Calculated properties

| compound | symmetry | case | method | remark | electron affinity [eV] |
|---|---|---|---|---|---|
| cristobalite-type GeO2 (001) | P41212 | 7.3 Å thick | DFT-PBE | - | 5.96 |
| 3C-SiC (110) | F-43m | 6.2 Å layer with hydrogen surface passivation | PBE0@PBE | - | 2.07 |
| orthorhombic MgGeN2 (100) | - | 8.2 Å thick | AM05 | - | 3.20 |
| InGaS2 | P63mc | two-dimensional structure, 1-layer slab | r2SCAN+D3(BJ) | doubtful | 4.43 |
| Be2PI | R3m | two-dimensional structure, 1-layer slab | PBEsol+SOC | doubtful | 3.81 |
| W4SSe7 | Cm | two-dimensional structure, 1-layer slab | DFT (LDA) | doubtful | 3.89 |
| Y2Sc2InN5 (110) | I4/mmm | 9.5 Å thick | r2SCAN+rVV10 | - | 2.91 |
| AlTaO4 (001) | C2/m | 6.2 Å thick | PBE0@PBE | - | 1.54 |
| InNbO4 (001) | P2/c | 7.8 Å thick | DFT-PBE | - | 4.10 |
| In2Ga2AlAs5 (11-20) | R3m | 6.3 Å thick | DFT-PBE | - | 4.60 |
| HfTiO4 | - | slab cut parallel to the (100) plane, film thickness ~8 Å | DFT-PBE | - | 3.78 |
| LiAsSe2 (110) | C2/m | 5.4 Å thick | HSE06@PBE | - | 4.69 |